Computed values

| formula | system | functional | remark | shortest aluminum–oxygen distance for 6-coordinate aluminum [Å] | d_max(Al–O) for 6-coordinated Al [Å] |
|---|---|---|---|---|---|
| 2D Al2O3 monolayer of the α-In2Se3 structure type | coherent switching, fixed cell, transition state | r2SCAN+rVV10 | not checked against measurements | 1.76 | 2.71 |